a free-standing (101) film of 4 cation layers cut from anatase (I41/amd) TiO2 (2×1 cell, with 2 NH3 taken up on each face per 39 Å² cell) was studied in LDA on r²SCAN+rVV10 geometries (remark: not checked against measurements), where its surface energy σ (mean of both faces, relative to the crystal and free NH3 at 0 K) equals -0.20 J/m^2 and its reaction energy per NH3 taken up by the bare film (negative if exothermic) equals -1.183 eV.
Within one-shot HSE06 on r²SCAN+rVV10 orbitals and geometries, a free-standing (100) film of 6 cation layers cut from polar orthorhombic (Pca21) HfO2 (polar axis c, at -1.5% biaxial strain, bare) (remark: not checked against measurements) is found to have a surface energy σ (mean of both faces, relative to the equally strained crystal) of 1.54 J/m^2, an excess energy over the strain-free bulk monoclinic polymorph (P21/c) of 490.5 meV per cation and an energy of the equally strained parent crystal relative to the unstrained bulk monoclinic (P21/c) phase of 97.0 meV per cation.
Within PBEsol on r²SCAN+rVV10 geometries, an M-phase (P21/c) ZrO2 (010) film with 6 layers of metal ions and vacuum on both sides (pristine surfaces, ε_biaxial = -1.5%) (remark: not checked against measurements) is found to have a surface energy σ (mean of both faces, relative to the equally strained crystal) of 1.30 J/m^2, an excess energy over the strain-free bulk monoclinic polymorph (P21/c) of 362.0 meV per cation, an energy of the equally strained parent crystal relative to the unstrained bulk monoclinic (P21/c) phase of 9.0 meV per cation and an unsigned vacuum potential jump ΔV_vac between opposite faces of 0.00 eV.
Within one-shot HSE06 on r²SCAN+rVV10 orbitals and geometries, a free-standing (11-20) film of 6 cation layers cut from α (corundum, R-3c) Al2O3 (indexed on a 4.8 × 4.8 × 13.0 Å cell, with 2 HF taken up on each face per 36 Å² cell) (remark: not checked against measurements) is found to have a surface energy σ (mean of both faces, relative to the crystal and free HF at 0 K) of -0.03 J/m^2, a total energy minus the energies of α-phase bulk (corundum, R-3c) and isolated HF at 0 K of -5.6 meV per cation and a reaction energy per HF taken up by the bare film (negative if exothermic) of -2.393 eV.
Within r²SCAN+rVV10, a free-standing (010) film of 3 cation layers cut from polar orthorhombic (Pca21) Hf0.5Zr0.5O2 (polar axis c, Hf and Zr in alternate planes, bare) (remark: not checked against measurements; it may have no barrier to the lower form; only metastable) is found to have a surface energy σ (mean of both faces) of 2.52 J/m^2, a relative energy ΔE referenced to monoclinic P21/c bulk of 1431.6 meV per cation, an excess energy over the most stable geometry identified for the same slab of 417 meV per cation and an unsigned vacuum potential jump ΔV_vac between opposite faces of 0.15 eV.
The (213) face of vanadium trialuminide (VAl3) [I4/mmm, no. 139] (outer planes as cut: Al/Al/Al/V at depths of 0.0/0.4/0.7/1.1 Å, axes: 3.8 × 3.8 × 8.3 Å) was studied in r²SCAN+rVV10//rev-vdW-DF2 (remark: not checked against measurements), where its surface energy σ (at mid-range chemical potentials) equals 1.98 J/m^2.
The (201) face of nickel monosilicide (NiSi) [Pnma, no. 62] (outer planes as cut: Ni/Si/Ni/Ni at depths of 0.0/0.2/0.3/1.1 Å, axes: 5.2 × 3.4 × 5.6 Å) was studied in r²SCAN+rVV10//rev-vdW-DF2 (remark: not checked against measurements), where its surface energy σ (at mid-range chemical potentials) equals 2.89 J/m^2.